formula	symmetry	functional	result
Sm$_{3}$Ga	#221	r2SCAN meta-GGA	superconducting gap Δ neglecting 4f magnetic moments 1.7 meV; superconducting gap spread without 4f moments 27 %; London penetration depth in the absence of 4f moments 78 nm; superconducting ξ with 4f magnetism excluded 19 nm; γ (with electron-phonon mass enhancement) 28 mJ/(K² mol of formula units); DOS at E$_{F}$ summed over both spin channels 1.16 per eV per atom
HoAuAl	#62	r2SCAN meta-GGA	superconducting gap Δ neglecting 4f magnetic moments 0.13 meV; London penetration depth in the absence of 4f moments 67 nm; superconducting ξ with 4f magnetism excluded 480 nm; γ (with electron-phonon mass enhancement) 5.6 mJ/(K² mol of formula units); DOS at E$_{F}$ summed over both spin channels 0.53 per eV per atom; ħω_p 3.6 eV
ErPdIn	#189	r2SCAN meta-GGA	superconducting gap Δ neglecting 4f magnetic moments 0.41 meV; superconducting gap spread without 4f moments 39 %; London penetration depth in the absence of 4f moments 66 nm; superconducting ξ with 4f magnetism excluded 120 nm; γ (with electron-phonon mass enhancement) 9.8 mJ/(K² mol of formula units); DOS at E$_{F}$ summed over both spin channels 0.81 per eV per atom
TbSnGe	#63	r2SCAN meta-GGA	superconducting gap Δ neglecting 4f magnetic moments 0.11 meV; London penetration depth in the absence of 4f moments 46 nm; superconducting ξ with 4f magnetism excluded 980 nm; γ (with electron-phonon mass enhancement) 4.3 mJ/(K² mol of formula units); DOS at E$_{F}$ summed over both spin channels 0.41 per eV per atom; ħω_p 5.3 eV
HoRh$_{2}$Ge$_{2}$	#139	r2SCAN meta-GGA	superconducting gap Δ neglecting 4f magnetic moments 0.066 meV; London penetration depth in the absence of 4f moments 56 nm; superconducting ξ with 4f magnetism excluded 1000 nm; γ (with electron-phonon mass enhancement) 9.0 mJ/(K² mol of formula units); DOS at E$_{F}$ summed over both spin channels 0.54 per eV per atom; ħω_p 4.2 eV